DFT results

low-density non-crystalline InGaZnO4 (mass density 4.75 g/cm³), Ga atom (bonded to 4 O; 3.09 Å from the defect) at interstitial H (charge -1; as H on metal; nearest metals Ga at 1.7 Å, Zn at 1.8 Å, Ga at 3.1 Å, In at 3.4 Å and In at 3.5 Å) by r2SCAN (remark: not checked against measurements; a learned potential made the glass; usually not the lowest form at this charge; without the cell's charged background, about 0.2 eV higher per unit of positive charge; with the core hole its sign may differ) → initial-state Ga 1s binding-energy shift (relative to its element's mean in the defect-free film) -0.35 eV, initial-state Ga 1s binding-energy shift (relative to the same atom without the defect) -0.31 eV